The reaction O-H* + RuCpEt(CO)2 → O-Ru(C5H5)(CO)2* + C2H6 (RuCpEt(CO)2 = dicarbonyl(cyclopentadienyl)(ethyl)ruthenium) at a full inhibitor layer of bis(dimethylamino)dimethylsilane (bound by SiMe2(NMe2)2 + H* → SiC4H12N* + C2H7N; 2.1 per nm²) on a-SiO2 with an OH site density of 4.1 sites/nm² (1.45 nm² surface unit cell, gas-phase pressure of 10 Pa) was studied in transition-state theory on ωB97M-V//r2SCAN+rVV10 (remark: not checked against measurements; a structure isn't fully relaxed; from a constrained structure, not a true saddle; one patch of a glass that a learned potential made; the final products' energy is unknown; the slab has a lower form; with estimated vibrations), where its log10 of the net rate per site in s⁻¹, ignoring competing reactions (150 °C) equals -34.7, its log10 of the net rate per site in s⁻¹, ignoring competing reactions (250 °C) equals -28.3 and its log10 of the net rate per site in s⁻¹, ignoring competing reactions (350 °C) equals -23.9.

The reaction HfCp2Me2 → C12H15Hf* + H* (by C-H scission; HfCp2Me2 = bis(cyclopentadienyl)dimethylhafnium) at a full inhibitor layer of butanethiol (bound by BuSH → C4H9S* + ½ H2; 5.7 per nm²) on bare Ru(0001) (1.57 nm² cell) was studied in optB88-vdW//r2SCAN+rVV10 (remark: not checked against measurements; from a constrained structure, not a true saddle; the inhibitors move aside, over an unknown barrier), where its transition-state energy (relative to the separated reactants) equals 5.00 eV, its activation barrier (from the adsorbed state) equals 5.73 eV and its shift of the transition-state energy by the inhibitor (inhibited less uninhibited surface, each at its best site) equals 5.96 eV.

The reaction Ru(C6H6)(chd) → C12H13Ru* + H* (by C-H scission, on the surface's metal atoms; Ru(C6H6)(chd) = (benzene)(1,3-cyclohexadiene)ruthenium) on bare cubic TaN(100), distorted (simulation cell cross-section 1.54 nm²) was studied in RPBE//r2SCAN+rVV10 (remark: r2SCAN+rVV10 missed its lab check on barriers; a higher saddle may lie on the way; a lower path may exist; a structure isn't fully relaxed; crowded by its periodic images; its electronic state is in doubt; the adsorbed molecule has a nearly broken bond; the ideal slab's distortion is peculiar to this cell), where its activation barrier (from the adsorbed state) equals 0.94 eV.

An inhibitor layer of (dimethylamino)dimethyl(3,3,3-trifluoropropyl)silane (bound by SiMe2(C2H4CF3)(NMe2) + H* → SiC5H10F3* + C2H7N) on amorphous HfO2 with 6.7 OH per nm² (1.19 nm² cell, 0.8 molecules per nm²) was studied in r2SCAN+rVV10 (remark: one patch of a glass that a learned potential made), where its mean length of the Si-O bonds to the surface equals 1.63 Å, its mean Bader charge of a molecule's largest adsorbed fragment equals 0.79 e and its change in the cell's dipole moment from the uninhibited surface (positive if its positive end points outward) equals 0.06 e Å.

Within rev-vdW-DF2//r2SCAN+rVV10, the reaction [C4H9S]* + Hf(NO3)4 → NO3* + [C4H9S]Hf(NO3)3 at a full inhibitor layer of butanethiol (bound by BuSH → C4H9S* + ½ H2; 6.1 per nm²), less one molecule per cell, on bare W(110) surface (simulation cell cross-section 1.48 nm²) (remark: not checked against measurements; other bonds change too; the reference layer relaxed to a lower form) is found to have a reaction energy (from the separated reactants to the separated products) of -4.82 eV.

Within r2SCAN+rVV10, H2O adsorbed on a full inhibitor layer of butanal (bound by butanal → C4H7O* + H*; 3.8 per nm²) on clean C54-TiSi2(001) (simulation cell cross-section 1.57 nm²) (remark: the slab has a lower form) is found to have a change in the cell's dipole moment on adsorption (positive if its positive end points outward) of -0.24 e Å, a change in work function on adsorption of 0.27 eV, a zero-point correction to the adsorption energy of 0.06 eV and a harmonic entropy of adsorption (250 °C, 1 bar) of -113 J/(mol K).

The reaction Ru(PhEt)(Et-chd) → Ru(Et-chd)* + PhEt* (Ru(PhEt)(Et-chd) = (1-ethyl-1,4-cyclohexadiene)(ethylbenzene)ruthenium) at a full inhibitor layer of aniline (bound by aniline → C6H6N* + ½ H2; 5.4 per nm²) on bare Cu(111) surface (simulation cell cross-section 1.48 nm²) was studied in rev-vdW-DF2//r2SCAN+rVV10 (remark: not checked against measurements; a surface atom is drawn up, over an unknown barrier), where its reaction energy (from the separated reactants to the adsorbed products) equals 1.68 eV.

Within transition-state theory on optB88-vdW//r2SCAN+rVV10, bis(cyclopentadienyl)ruthenium adsorbed on amorphous MoO3 with 4.1 × 10¹⁴ OH/cm² (model of Mo native oxide) (simulation cell cross-section 1.46 nm²) (remark: not checked against measurements; a structure isn't fully relaxed; an electron probably moves on adsorption; its electronic state is in doubt; one patch of a glass that a learned potential made; the adsorbed molecule is an ion) is found to have a Arrhenius activation energy of molecular desorption (250 °C) of 1.06 eV, a log10 of the rate constant of molecular desorption in s⁻¹ (150 °C) of 3.1, a log10 of the rate constant of molecular desorption in s⁻¹ (250 °C) of 5.6, a log10 of the rate constant of molecular desorption in s⁻¹ (350 °C) of 7.2 and a log10 of the rate constant of molecular desorption in s⁻¹ (450 °C) of 8.4.

Within transition-state theory on optB88-vdW//r2SCAN+rVV10, the reaction Mo(CO)6 → Mo(CO)5* + CO* at a full inhibitor layer of acetic acid (bound by AcOH → C2H3O* + O* + ½ H2; 3.9 per nm²), less one molecule per cell, on bare Mo(110) surface (1.54 nm² surface unit cell, gas-phase pressure of 10 Pa) (remark: not checked against measurements; from a constrained structure, not a true saddle; no saddle was found; the product can fall back, so it assumes a further step that takes 1 s; with estimated vibrations) is found to have a log10 of the net rate per site in s⁻¹, ignoring competing reactions (150 °C) of 3.2, a log10 of the net rate per site in s⁻¹, ignoring competing reactions (250 °C) of -0.3 and a log10 of the net rate per site in s⁻¹, ignoring competing reactions (350 °C) of -2.7.

Within optB88-vdW//r2SCAN+rVV10, the reaction Ru(tmm)(CO)3 → Ru(tmm)(CO)2* + CO* (Ru(tmm)(CO)3 = tricarbonyl(trimethylenemethane)ruthenium) at a full inhibitor layer of dichlorodimethylsilane (bound by SiMe2Cl2 → SiC2H6Cl* + Cl*; 1.7 per nm²) on bare TiN(100) surface (simulation cell cross-section 1.78 nm²) (remark: not checked against measurements) is found to have a reaction energy (from the separated reactants to the adsorbed products) of -0.27 eV.

Within transition-state theory on HSE06-D3(BJ)//r2SCAN+rVV10, the reaction MoO2Br* + H2 → MoHO2* + HBr on amorphous Al2O3 with 7.2 OH/nm², functionalized by O-H* + MoO2Br2 → O-MoO2Br* + HBr (1.11 nm² surface unit cell, gas-phase pressure of 10 Pa) (remark: not checked against measurements; one patch of a glass that a learned potential made; the slab has a lower form) is found to have a log10 of the net rate per site in s⁻¹, ignoring competing reactions (150 °C) of -15.7, a log10 of the net rate per site in s⁻¹, ignoring competing reactions (250 °C) of -12.2, a log10 of the net rate per site in s⁻¹, ignoring competing reactions (350 °C) of -9.8 and a log10 of the net rate per site in s⁻¹, ignoring competing reactions (450 °C) of -8.1.

Within transition-state theory on r2SCAN+rVV10, the reaction RuH(PhEt)* + H2 → RuH(H2)* + PhEt on Si(100)-(2×1), with one H on each dimer atom, carrying the product of Ru(PhEt)(Et-chd) → Ru(PhEt)* + Et-chd (1.18 nm² cell, gas at 10 Pa) (remark: not checked against measurements; a lower path may exist; the precursor's own reaction is doubtful; the products lie above the transition state) is found to have a Arrhenius activation energy of the reaction from the adsorbed state (250 °C) of 1.27 eV, a log10 of the prefactor of the reaction from the adsorbed state in s⁻¹ (250 °C) of 12.1, a log10 of the rate constant of the reaction from the adsorbed state in s⁻¹ (250 °C) of -0.2 and a log10 of the reaction probability per collision (250 °C) of -13.8.